{"formula": "a-SiO2 (4.1 OH/nm²)", "case": "reaction MoF6 → MoF5* + F* at a full inhibitor layer of butylphosphonic acid (bound by BuPO3H2 + OH* → PC4H10O3* + H2O; 3.4 per nm²), less one molecule per cell,, 1.45 nm² surface unit cell, gas-phase pressure of 10 Pa", "xc": "transition-state theory on HSE06-D3(BJ)//r2SCAN+rVV10", "remark": "not checked against measurements; an unconfirmed saddle; one patch of a glass that a learned potential made; the product can fall back, so it assumes a further step that takes 1 s; the slab has a lower form; with estimated vibrations", "log10 of the site-normalized net reaction rate in s⁻¹ at 250 °C, with competing channels neglected": -13.7, "log10 of the site-normalized net reaction rate in s⁻¹ at 400 °C, with competing channels neglected": -13.8, "log10 of the site-normalized net reaction rate in s⁻¹ at 550 °C, with competing channels neglected": -13.9}
{"formula": "bare W(110)", "case": "reaction [C4H10O3P]H* + Hf(NMe2)4 → [C4H10O3P]Hf(NMe2)3* + HNMe2 (Hf(NMe2)4 = tetrakis(dimethylamido)hafnium) at a full inhibitor layer of butylphosphonic acid (bound by BuPO3H2 → PC4H10O3* + ½ H2; 5.4 per nm²), less one molecule per cell,, 1.48 nm² cell, gas at 10 Pa", "xc": "transition-state theory on r2SCAN+rVV10", "remark": "not checked against measurements; a chelated product may be lower; a product has no bond to the surface, and might desorb; other bonds change too; the reference layer relaxed to a lower form; with estimated vibrations", "log10 of the site-normalized net reaction rate in s⁻¹ at 150 °C, with competing channels neglected": -15.0, "log10 of the site-normalized net reaction rate in s⁻¹ at 250 °C, with competing channels neglected": -13.5, "log10 of the site-normalized net reaction rate in s⁻¹ at 350 °C, with competing channels neglected": -12.4}
{"formula": "a-Al2O3 (7.2 OH/nm²)", "case": "reaction AcOH → OAc* + H* (by O-H scission; AcOH = acetic acid), 1.11 nm² surface unit cell, gas-phase pressure of 10 Pa", "xc": "transition-state theory on ωB97M-V//r2SCAN+rVV10", "remark": "r2SCAN+rVV10 missed its lab check on sticking probabilities; includes a surface proton's move; one patch of a glass that a learned potential made; the product can fall back, so it assumes a further step that takes 1 s; the slab has a lower form", "log10 of the site-normalized net reaction rate in s⁻¹ at 150 °C, with competing channels neglected": 1.2, "log10 of the site-normalized net reaction rate in s⁻¹ at 250 °C, with competing channels neglected": 0.3, "log10 of the site-normalized net reaction rate in s⁻¹ at 350 °C, with competing channels neglected": -1.8, "log10 of the site-normalized net reaction rate in s⁻¹ at 450 °C, with competing channels neglected": -3.3}
{"formula": "amorphous Si3N4 with 4.3 NH2 and 4.3 NH per nm²", "case": "reaction N-H* + HfCl4 → N-HfCl3* + HCl at a full inhibitor layer of trichloro(propyl)silane (bound by Si(nPr)Cl3 + H* → SiC3H7Cl2* + HCl; 2.6 per nm²), less one molecule per cell,, 1.16 nm² cell, gas at 10 Pa", "xc": "transition-state theory on ωB97M-V//r2SCAN+rVV10", "remark": "not checked against measurements; an unconfirmed saddle; its edge-sharing tetrahedra may be unusually reactive; one patch of a glass that a learned potential made; the slab has a lower form; with estimated vibrations", "log10 of the site-normalized net reaction rate in s⁻¹ at 150 °C, with competing channels neglected": -10.8, "log10 of the site-normalized net reaction rate in s⁻¹ at 250 °C, with competing channels neglected": -9.1, "log10 of the site-normalized net reaction rate in s⁻¹ at 350 °C, with competing channels neglected": -7.9}